| Compound | Symmetry | Case | Method | Remark | Result |
|---|---|---|---|---|---|
| TiHfCN | P4/mmm | +2% biaxial strain in the (001) plane, other dimensions held | DFT (PBEsol) | without LO-TO splitting | maximum zone-center phonon frequency (no LO-TO splitting) 638 cm^-1 |
| Sr3HfTi2O9 | P-3m1 | - | DFT (LDA) | - | effective mass of electrons 0.57 m₀ |